{"formula": "PSbSr2Zn", "sg": "P2_1/m", "case": "n-type conduction", "xc": "HSE06 with spin–orbit coupling", "Seebeck coefficient α for a doping density of 1e+18/cm³ at 300 K [μV K⁻¹]": -557, "Seebeck coefficient α for a doping density of 1e+19/cm³ at 300 K [μV K⁻¹]": -360, "Seebeck coefficient α for a doping density of 1e+20/cm³ at 300 K [μV K⁻¹]": -174, "Seebeck coefficient α for a doping density of 1e+21/cm³ at 300 K [μV K⁻¹]": -44}